Computed values

a slab model of the orthorhombic Pbcn HfO$_2$ (011) surface (free-standing, 5 cation layers) (indexed on a 4.9 × 5.7 × 5.2 Å cell, bare) was studied in r²SCAN+rVV10 (remark: not checked against measurements; it may have no barrier to the lower form; only metastable), where its mean bond length in cation layer 1 (counted from the surface, mean of both faces) equals 1.997 Å, its mean bond length in cation layer 2 (counted from the surface, mean of both faces) equals 2.069 Å and its mean bond length in cation layer 3 (counted from the surface, mean of both faces) equals 2.077 Å.

an unsupported (110) nanosheet comprising 6 cationic layers of t-Hf$_{0.5}$Zr$_{0.5}$O$_2$ (P42/nmc) (indexed on a 3.6 × 3.6 × 5.2 Å cell, Hf and Zr in alternate planes, with 2 × (O replaced by 2 F) on each face per 26 Å² cell) was studied in r²SCAN+rVV10 (remark: not checked against measurements; it may have no barrier to the lower form; only metastable), where its mean bond length in cation layer 1 (counted from the surface, mean of both faces) equals 2.094 Å, its mean bond length in cation layer 2 (counted from the surface, mean of both faces) equals 2.136 Å and its mean bond length in cation layer 3 (counted from the surface, mean of both faces) equals 2.150 Å.

Within r²SCAN+rVV10, a vacuum-separated ZrO$_2$ ($\bar{1}$11) slab containing 8 cation layers and constructed from the monoclinic structure (space group P21/c) (in-plane lattice relaxed, with areas as cut, bare) (remark: not checked against measurements) is found to have a mean bond length in cation layer 1 (counted from the surface, mean of both faces) of 2.119 Å, a mean bond length in cation layer 2 (counted from the surface, mean of both faces) of 2.140 Å, a mean bond length in cation layer 3 (counted from the surface, mean of both faces) of 2.139 Å and a mean bond length in cation layer 4 (counted from the surface, mean of both faces) of 2.140 Å.